Calculated properties

We ran LAK on Sc3HF2Br3I3 [Cm, no. 8] (remark: doubtful: it includes the strain energy of another functional's geometry) and found that its mixing enthalpy with respect to R3m ScHBrI and R3m ScFBrI is -3.736 meV per atom.
When Sc3H2FBr3I3 [Cm] is calculated with vdW-DF2, the mixing enthalpy with respect to R3m ScHBrI and R3m ScFBrI is -2.255 meV per atom.